Simulation summary

HISS gives V_N + O near the Si3N4/Si(001) interface (at a depth of 0.1 Å in the Si from interface 1) (remark: one site in one model; not checked against measurements) a passivation reaction energy (negative if exothermic) exchanging atoms with O2 molecules (Fermi level at mid-gap of Si) of -5.83 eV and a passivation reaction energy (negative if exothermic) from H2O, releasing H2 (Fermi level at mid-gap of Si) of -3.07 eV.
r²SCAN+rVV10 gives wurtzite ZnO doped with Ge (4.17% of cation sites), charge-compensated by cation vacancies (4.17% of cation sites) (zero stress, one Zn44Ge2O48 special quasirandom structure (SQS)) (remark: not checked against measurements) an electromechanical coupling kt² of 9.0 %.
transition-state theory on ωB97M-V//r²SCAN+rVV10 gives tricarbonyl(trimethylenemethane)ruthenium adsorbed on a full inhibitor layer of acetic acid (bound by AcOH + OH* → C2H3O2* + H2O; 3.9 per nm²) on OH-terminated amorphous Ta2O5 (4.7 OH nm⁻²) (1.27 nm² periodic slab, gas held at 10 Pa) (remark: not checked against measurements; one patch of a glass that a learned potential made; the slab has a lower form; with estimated vibrations) a log10 of the equilibrium fractional coverage by the intact molecule, ignoring reactions (250 °C) of -5.4.
DFT-HSE06 gives N at an interstitial site in Si-I (spin state with total moment 1 μB for defect charge 0 and 0 μB for defect charge -1, metastable form of the defect at charge -1) a transition level above valence band (0/-1) of 1.04 eV and a transition level below conduction band (0/-1) of 0.10 eV.
DFT-HSE06 predicts that a defect pair of a C self-interstitial and a C self-interstitial in C (Fd-3m, #227) (charge +1, spin 1/2, about C2h symmetry, nucleus: C with 4 C at 1.51 to 1.55 Å, 2.13 Å from the atom with the most spin, mean of 4 alike) has a principal ¹³C hyperfine value (smallest in size) of 27.3 MHz, a principal ¹³C hyperfine value (middle in size) of 28.4 MHz, a principal ¹³C hyperfine value (largest in size) of 40.2 MHz and a core-polarization part of the isotropic ¹³C hyperfine coupling of -3.39 MHz.
ωB97M-V/SMD//B3LYP-D4 gives the reaction Si(OH)3-OSiH3 + HF + HCl (aq, Si-O cleavage, SiO2 cluster model) (with 3 extra water molecules treated explicitly, 1 mol L⁻¹ preassembled etchant, via an associative pathway) (remark: this method missed its lab check) an electronic energy of the product complex relative to the separated reactants of -68.9 kJ/mol.
scalar-relativistic r²SCAN gives an isolated pair of neutral Be and N atoms (lowest electronic state found, spin-unrestricted) a net number of unpaired spins (0.25 Å apart) of 1, a net number of unpaired spins (0.3 Å apart) of 1, a net number of unpaired spins (0.35 Å apart) of 1, a net number of unpaired spins (0.4 Å apart) of 1, a net number of unpaired spins (0.45 Å apart) of 1 and a net number of unpaired spins (0.5 Å apart) of 1.
r²SCAN + Landauer transport predicts that the Σ5 (310)[001] symmetric tilt CSL boundary of an L1_2 Al3Sc bicrystal with carbon in interstitial boundary sites (solute coverage of 1.89 nm⁻²) (remark: this method missed its lab check on pure metals' clean boundaries; may not be converged) has a specific resistance added to the clean boundary's of 0.52 fΩ m², a specific resistance of 2.31 fΩ m², a mean electron reflection probability of 57.2 % and a Landauer conductance per area of 0.2478 ×10¹⁵ S/m².